When Cs2BaOs3O12 (R-3m) is calculated with DFT-r2SCAN, the reflectance (λ = 450 nm) is 32 %, the reflectance (λ = 550 nm) is 20 %, the reflectance (λ = 633 nm) is 14 % and the reflectance (λ = 650 nm) is 13 %.
We ran r2SCAN+rVV10 on BaSrIrSi (R3m) and found that its reflectance (λ = 450 nm) is 42 %, its reflectance (λ = 550 nm) is 48 %, its reflectance (λ = 633 nm) is 45 % and its reflectance (λ = 650 nm) is 43 %.
When Sc4RhGa3 (Pmm2) is calculated with DFT-r2SCAN, the reflectance (λ = 450 nm) is 44 %, the reflectance (λ = 550 nm) is 48 %, the reflectance (λ = 633 nm) is 55 % and the reflectance (λ = 650 nm) is 56 %.
We ran DFT-r2SCAN on Ag3Ga4 (C2/m) and found that its reflectance (λ = 450 nm) is 77 %, its reflectance (λ = 550 nm) is 76 %, its reflectance (λ = 633 nm) is 74 % and its reflectance (λ = 650 nm) is 74 %.
When scandium monogermanide (Immm) is calculated with DFT-r2SCAN, the reflectance (λ = 450 nm) is 46 %, the reflectance (λ = 550 nm) is 49 %, the reflectance (λ = 633 nm) is 51 % and the reflectance (λ = 650 nm) is 50 %.
We ran DFT-r2SCAN on Y6As2PS3 (C2/m) and found that its reflectance (λ = 450 nm) is 24 %, its reflectance (λ = 550 nm) is 16 %, its reflectance (λ = 633 nm) is 5 % and its reflectance (λ = 650 nm) is 3 %.
We ran r2SCAN+rVV10 on Ba3AlO (Pm-3m) and found that its reflectance (λ = 450 nm) is 37 %, its reflectance (λ = 550 nm) is 39 %, its reflectance (λ = 633 nm) is 39 % and its reflectance (λ = 650 nm) is 39 %.
We ran DFT-r2SCAN on SrCu4SbP2 (P4/mmm) and found that its reflectance (λ = 450 nm) is 34 %, its reflectance (λ = 550 nm) is 33 %, its reflectance (λ = 633 nm) is 40 % and its reflectance (λ = 650 nm) is 40 %.
We ran DFT-r2SCAN on ScPt7P2 (I4/mmm) and found that its reflectance (λ = 450 nm) is 56 %, its reflectance (λ = 550 nm) is 56 %, its reflectance (λ = 633 nm) is 55 % and its reflectance (λ = 650 nm) is 54 %.
We ran DFT-r2SCAN on Pd2Cu2Ag7 (C2/m) and found that its reflectance (λ = 450 nm) is 54 %, its reflectance (λ = 550 nm) is 59 %, its reflectance (λ = 633 nm) is 63 % and its reflectance (λ = 650 nm) is 64 %.
We ran DFT-r2SCAN on DyIrIn (P-62m) and found that its reflectance (λ = 450 nm) is 50 %, its reflectance (λ = 550 nm) is 45 %, its reflectance (λ = 633 nm) is 50 % and its reflectance (λ = 650 nm) is 53 %.
We ran DFT-r2SCAN on ScPt7Ge2 (I4/mmm) and found that its reflectance (λ = 450 nm) is 60 %, its reflectance (λ = 550 nm) is 58 %, its reflectance (λ = 633 nm) is 57 % and its reflectance (λ = 650 nm) is 57 %.
We ran DFT-r2SCAN on BaPtIn2Sn (I4mm) and found that its reflectance (λ = 450 nm) is 51 %, its reflectance (λ = 550 nm) is 56 %, its reflectance (λ = 633 nm) is 57 % and its reflectance (λ = 650 nm) is 57 %.
We ran DFT-r2SCAN on L21 TbAg2In and found that its reflectance (λ = 450 nm) is 49 %, its reflectance (λ = 550 nm) is 60 %, its reflectance (λ = 633 nm) is 54 % and its reflectance (λ = 650 nm) is 54 %.
We ran DFT-r2SCAN on Nb5Ir7 (Pmm2) and found that its reflectance (λ = 450 nm) is 58 %, its reflectance (λ = 550 nm) is 59 %, its reflectance (λ = 633 nm) is 60 % and its reflectance (λ = 650 nm) is 60 %.
We ran DFT-r2SCAN on CrRh4Ir (Cmmm) and found that its reflectance (λ = 450 nm) is 72 %, its reflectance (λ = 550 nm) is 74 %, its reflectance (λ = 633 nm) is 75 % and its reflectance (λ = 650 nm) is 75 %.
When Mg2PtAu (P4/mmm) is calculated with DFT-r2SCAN, the reflectance (λ = 450 nm) is 75 %, the reflectance (λ = 550 nm) is 76 %, the reflectance (λ = 633 nm) is 78 % and the reflectance (λ = 650 nm) is 78 %.
When MgPdCuAg (F-43m) is calculated with DFT-r2SCAN, the reflectance (λ = 450 nm) is 54 %, the reflectance (λ = 550 nm) is 64 %, the reflectance (λ = 633 nm) is 73 % and the reflectance (λ = 650 nm) is 75 %.
We ran DFT-r2SCAN on Co3PdAl4 (P4/mmm) and found that its reflectance (λ = 450 nm) is 37 %, its reflectance (λ = 550 nm) is 44 %, its reflectance (λ = 633 nm) is 45 % and its reflectance (λ = 650 nm) is 46 %.
We ran DFT-r2SCAN on FeCo6 (I4/mmm) and found that its reflectance (λ = 450 nm) is 53 %, its reflectance (λ = 550 nm) is 49 %, its reflectance (λ = 633 nm) is 46 % and its reflectance (λ = 650 nm) is 48 %.
We ran DFT-r2SCAN on Rh2ZnSn4 (R-3m) and found that its reflectance (λ = 450 nm) is 52 %, its reflectance (λ = 550 nm) is 50 %, its reflectance (λ = 633 nm) is 54 % and its reflectance (λ = 650 nm) is 55 %.
When La6MgZn5 (Immm) is calculated with DFT-r2SCAN, the reflectance (λ = 450 nm) is 62 %, the reflectance (λ = 550 nm) is 63 %, the reflectance (λ = 633 nm) is 59 % and the reflectance (λ = 650 nm) is 58 %.
We ran DFT-r2SCAN on Mg23Ga6 (Fm-3m) and found that its reflectance (λ = 450 nm) is 79 %, its reflectance (λ = 550 nm) is 78 %, its reflectance (λ = 633 nm) is 78 % and its reflectance (λ = 650 nm) is 77 %.
When BaIn6Sn2 (P4/mmm) is calculated with DFT-r2SCAN, the reflectance (λ = 450 nm) is 73 %, the reflectance (λ = 550 nm) is 76 %, the reflectance (λ = 633 nm) is 76 % and the reflectance (λ = 650 nm) is 75 %.